| Formula | Case | Theory | Remark | log₁₀ of the first-order rate constant for reaction from the adsorbed state, in s⁻¹, at 100 °C | log₁₀ of the first-order rate constant for reaction from the adsorbed state, in s⁻¹, at 200 °C | log₁₀ of the first-order rate constant for reaction from the adsorbed state, in s⁻¹, at 300 °C | log₁₀ of the first-order rate constant for reaction from the adsorbed state, in s⁻¹, at 400 °C |
|---|---|---|---|---|---|---|---|
| amorphous Al2O3 with 7.2×10¹⁴ OH/cm² | reaction O-H* + HfCl4 → O-HfCl3* + HCl (first ligand exchange), 1.11 nm² cell | transition-state theory on ωB97M-V//r2SCAN+rVV10 | r2SCAN+rVV10 missed its lab check on barriers; one patch of a glass that a learned potential made; other bonds change too; the products lie above the transition state; the saddle may be that of another motion | 4.0 | 6.3 | 7.8 | 8.8 |